Within DFT-r2SCAN, PtHg$_{4}$ (Im-3m, #229) is found to have a density of states N(E) averaged over approximately E$_{F}$ ± 0.4 eV of 0.180 states/eV per atom. Al₂GaIn (Pm) was studied in DFT-r2SCAN, where its density of states N(E) averaged over approximately E$_{F}$ ± 0.4 eV equals 0.374 states/eV per atom. Within r2SCAN+rVV10, HfZr$_{3}$C$_{2}$N$_{2}$ (C2, #5) is found to have a density of states N(E) averaged over approximately E$_{F}$ ± 0.4 eV of 0.225 states/eV per atom. Within r2SCAN+SOC, a neutral Te vacancy (next to 3 Ge) in GeSc2Se2Te2 (R3m) (28-atom cell) is found to have a density of states N(E) averaged over approximately E$_{F}$ ± 0.4 eV of 0.270 states/eV per atom. Within AM05, TiRuO$_{4}$ (P-42$_{1}$m, #113) is found to have a density of states N(E) averaged over approximately E$_{F}$ ± 0.4 eV of 0.518 states/eV per atom. Within DFT-r2SCAN, a Pb$_{\mathrm{In}}$ center in inverse perovskite Sc$_{3}$InN (25% Pb) is found to have a density of states N(E) averaged over approximately E$_{F}$ ± 0.4 eV of 0.489 states/eV per atom. Within DFT-PBE, a Mn$_{\mathrm{Ta}}$ center in Ta$_{2}$Nb$_{4}$C$_{3}$ (P-3m1, #164) (12.5% Mn) is found to have a density of states N(E) averaged over approximately E$_{F}$ ± 0.4 eV of 0.457 states/eV per atom, a spin polarisation of the electronic states near the Fermi level of 1.54 %, a total spin moment per cell of 1.579 μ_B and a largest local magnetic moment (spin contribution) of 2.061 μ_B. Within DFT-PBE, a Nb$_{\mathrm{Mo}}$ center in MoSiC$_{2}$ (P-4m2, #115) (1 in 8) is found to have a density of states N(E) averaged over approximately E$_{F}$ ± 0.4 eV of 0.632 states/eV per atom. The (10-10) surface of WN (P63mc) (7.5 Å film) was studied in DFT (LDA), where its density of states N(E) averaged over approximately E$_{F}$ ± 0.4 eV equals 0.570 states/eV per atom. K2WBr2Cl4 (I4/mmm) was studied in DFT-r2SCAN (remark: doubtful), where its density of states N(E) averaged over approximately E$_{F}$ ± 0.4 eV equals 0.781 states/eV per atom. A neutral Al$_{\mathrm{Ta}}$ center in Ti$_{2}$TaAl$_{5}$ (P4/mmm, #123) (32-atom cell) was studied in DFT-PBEsol, where its density of states N(E) averaged over approximately E$_{F}$ ± 0.4 eV equals 0.524 states/eV per atom. Within DFT-PBEsol, a Ta$_{\mathrm{Lu}}$ center in hexagonal Laves phase LuOs$_{2}$ (25% Ta) is found to have a density of states N(E) averaged over approximately E$_{F}$ ± 0.4 eV of 0.906 states/eV per atom. Within DFT-PBEsol, O substituting for N (site 3 of 4) in Hf2NbCN2 (Pmm2) (25% O) (remark: doubtful: the average over energy may be far from the value at the Fermi level itself, and can even change the other way) is found to have a density of states N(E) averaged over approximately E$_{F}$ ± 0.4 eV of 0.319 states/eV per atom. PtCuAl$_{4}$ (I422, #97) was studied in DFT-PBEsol, where its density of states N(E) averaged over approximately E$_{F}$ ± 0.4 eV equals 0.355 states/eV per atom. A Co$_{\mathrm{Cu}}$ center in S-phase MgCuAl$_{2}$ (1 in 8) was studied in DFT-r2SCAN, where its density of states N(E) averaged over approximately E$_{F}$ ± 0.4 eV equals 0.297 states/eV per atom. Within DFT-PBE, In substituting for Sn (site 3 of 3) in AuCu5Sn6 (P-3m1) (5.56% In) is found to have a density of states N(E) averaged over approximately E$_{F}$ ± 0.4 eV of 0.345 states/eV per atom.